Simulation summary

Formula & Space group & Method & Result \\
\hline
monoclinic AlCo₂Mg₃La₂ & Cm, monoclinic & r²SCAN & elastic stiffness constant C46 3.9 GPa \\
monoclinic WNiYNaO₆ & P2₁, monoclinic & r2SCAN+U & elastic stiffness constant C11 241 GPa; elastic stiffness constant C12 112 GPa; elastic stiffness constant C13 97.7 GPa; elastic stiffness constant C22 248 GPa; elastic stiffness constant C23 102 GPa; elastic stiffness constant C33 240 GPa \\
triclinic C₁₂H₈CdN₂O₃S₂ & P1̄, triclinic & r2SCAN+rVV10 & elastic stiffness constant C45 0.6 GPa; elastic stiffness constant C46 -0.2 GPa; elastic stiffness constant C56 -0.2 GPa \\
CeMo2SbO9 & C2/c & r2SCAN+U & elastic stiffness constant C11 106 GPa; elastic stiffness constant C12 33.3 GPa; elastic stiffness constant C13 26.7 GPa; elastic stiffness constant C22 60.0 GPa; elastic stiffness constant C23 31.6 GPa; elastic stiffness constant C33 58.5 GPa \\